Pb2CdH6 (I4/mmm)
functional: GGA-PBEsol
energy of formation: 0.4 eV/atom

Au4AgSb (Cmmm)
functional: HSE
computed band gap: 0.0 eV